Calculated properties

DFT-r2SCAN gives LaRh4Se8 (R-3m, no. 166) a band centre from the Fermi level (filled shells, Se 4p) of -3.07 eV.